Calculated properties

According to GGA-PBEsol, In₄NP₂As (Pmm2) has an energy of formation of -0.08 eV/atom. At the r²SCAN level, InPd₆Ge (Fmmm) shows an energy of formation of -0.31 eV/atom. At the LDA level, Ga₂V₆C (I4/mmm) (remark: doubtful: it includes the strain energy of another functional's geometry) shows an energy of formation of -0.29 eV/atom. According to GGA-PBEsol, Cu₃Rh₂Mo₃ (R32) has an energy of formation of 0.16 eV/atom. At the LDA level, Ti4NiGaN2 (P-6m2) (remark: doubtful: it includes the strain energy of another functional's geometry) shows an energy of formation of -1.33 eV/atom. At the MACE-MPA-0 (machine-learned potential) level, PtHfSr₂O₆ (C2/m) shows an energy of formation of -2.62 eV/atom. At the LDA level, Sc₄YN₅ (R3̄m) (remark: doubtful: it includes the strain energy of another functional's geometry) shows an energy of formation of -2.23 eV/atom. At the r²SCAN level, CuAsSe₄ (I4₁md) shows an energy of formation of 0.19 eV/atom. According to SevenNet-l3i5 (machine-learned potential), CaPdBN (P4/nmm) has an energy of formation of -0.95 eV/atom. At the RPA@r2SCAN level, SrZnO₂ (strontium zinc oxide) (Cmcm) shows an energy of formation of -2.38 eV/atom. According to SevenNet-0 (machine-learned potential), Zn₄N (Pm3̄m) has an energy of formation of 0.32 eV/atom. According to r²SCAN, RaAgSH (P4/nmm) has an energy of formation of -0.87 eV/atom. According to LDA, Nb2MoReSe8 (P3m1) (remark: doubtful: it includes the strain energy of another functional's geometry) has an energy of formation of -0.64 eV/atom. At the r2SCAN+rVV10 level, SnMo₂S₆ (P3̄m1) shows an energy of formation of -0.61 eV/atom. At the LDA level, Bi₄LiPt₃Sr₂ (P4̄m2) (remark: doubtful: it includes the strain energy of another functional's geometry) shows an energy of formation of -0.61 eV/atom. At the SevenNet-l3i5 (machine-learned potential) level, Pb₂NiIr₂Ti₃Si (Amm2) shows an energy of formation of -0.46 eV/atom.